DFT results

Pb2SnSTe2(11-20) surface (P3m1), 4.4 Å thick film; DFT (PBEsol); surface energy 0.24 J m⁻²
ordered Hg0.4Zn0.6Te(100) surface (I-4m2), 6.6 Å thick film; DFT (PBEsol); surface energy 0.28 J m⁻²
Pb6S2SeTe3 (C2/m), (010) surface, 19.7 Å film; r²SCAN+rVV10; surface energy 0.52 J m⁻²
BaSrGe3(100) surface (Cmcm), 9.7 Å thick film; r²SCAN+D3(BJ)-ATM; surface energy 0.94 J m⁻²
Hf6In2N(0001) surface (P-3m1), 20.4 Å thick film; r2SCAN meta-GGA; surface energy 1.87 J m⁻²
Co2AgAl4(11-20) surface (R3m), 5.6 Å thick film; r2SCAN meta-GGA (remark: doubtful: it includes the strain energy of another functional's geometry); surface energy 1.37 J m⁻²
Rh2NiSn(110) surface (Fm-3m), 6.5 Å thick film; optPBE-vdW (remark: doubtful: it includes the strain energy of another functional's geometry); surface energy 1.47 J m⁻²
RhNi2Te6(10-10) surface (P-31m), 11.6 Å thick film; HSE06 hybrid DFT (remark: doubtful: it includes the strain energy of another functional's geometry); surface energy 0.65 J m⁻²